DFT results

At the r2SCAN meta-GGA level, Hf4Ir3Zn in I4/mmm shows a ηQ(Hf) of 0.05. According to r2SCAN meta-GGA, orthorhombic Pt2HfSi in Cmcm has a ηQ(Si) of 0.37. At the r2SCAN meta-GGA level, CoRh2Pt8 in C2/m shows a ηQ(Co) of 0.39 and a ηQ(Rh) of 0.02. According to r2SCAN meta-GGA, V2Co2Ir2ZnAl in P-4m2 has a ηQ(Co) of 0.43, a principal EFG component Vzz at the Ir site of 2.24 ×10²¹ V/m² and a ηQ(Ir) of 0.14. At the r2SCAN+rVV10 level, orthorhombic Sn3Te2Se in Immm shows a ηQ(Se) of 0.34. According to r2SCAN meta-GGA, orthorhombic PdPt8In2 in Immm has a ηQ(Pd) of 0.22. According to r2SCAN meta-GGA, tetragonal Ba2AgAu4In3 in P-4m2 has a ηQ(Ba) of 0.17. According to r2SCAN meta-GGA, cubic K4NaHg3F12 in Im-3m has a ηQ(Hg) of 0.00, an absolute value of the nuclear quadrupole coupling constant of mercury of 93.1 MHz and a highest NQR transition frequency for Hg of 46.6 MHz. At the r2SCAN meta-GGA level, Fe5CoIr6 in C2/m shows a ηQ(Co) of 0.14. According to r2SCAN meta-GGA, monoclinic CrON in C2/m has a ηQ(N) of 0.11. According to r2SCAN+rVV10, monoclinic K2Tl2Te2S in C2/m has a ηQ(Te) of 0.11. At the r2SCAN meta-GGA level, monoclinic Ag2HgSiSeS3 in Cm shows a ηQ(Si) of 0.29. At the r2SCAN+U level, tetragonal CrTiIrO6 in P42nm shows a ηQ(Cr) of 0.25. At the r2SCAN meta-GGA level, orthorhombic PdPtCu2 in Cmmm shows a ηQ(Pd) of 0.71, a principal EFG component Vzz at the Pt site of -1.92 ×10²¹ V/m² and a ηQ(Pt) of 0.62. At the r2SCAN meta-GGA level, tetragonal Ca2RuIrSi2 in P-4m2 shows a ηQ(Si) of 0.12. According to r2SCAN meta-GGA, orthorhombic Mo2Ir5Pd in Amm2 has a ηQ(Pd) of 0.03. At the r2SCAN meta-GGA level, Rh3AuB in R-3m shows a ηQ(Rh) of 0.36, a principal EFG component Vzz at the Au site of 8.29 ×10²¹ V/m², a ηQ(Au) of 0.00, an absolute value of the nuclear quadrupole coupling constant of gold of 110 MHz and a highest NQR transition frequency for Au of 54.8 MHz. According to r2SCAN+rVV10, tetragonal CeSb (cerium antimonide) in P4/mmm has a ηQ(Sb) of 0.02. At the r2SCAN meta-GGA level, orthorhombic NiPtSi in Pnma shows a ηQ(Si) of 0.19. At the r2SCAN meta-GGA level, tetragonal La6AgAu in I4/mmm shows a ηQ(Ag) of 0.00. According to r2SCAN meta-GGA, hexagonal La2Au6Ge3 in P-62m has a ηQ(Ge) of 0.77. At the r2SCAN meta-GGA level, tetragonal Cr4Rh4Ir5 in I4/m shows a ηQ(Rh) of 0.23. According to r2SCAN meta-GGA, La4Cu in I4/m has a ηQ(Cu) of 0.00. At the r2SCAN meta-GGA level, triclinic Fe2Rh5Ir2 in P-1 shows a ηQ(Fe) of 0.33, a principal EFG component Vzz at the Ir site of 1.96 ×10²¹ V/m², a ηQ(Ir) of 0.65, an absolute value of the nuclear quadrupole coupling constant of iridium of 38.7 MHz and a highest NQR transition frequency for Ir of 20.7 MHz.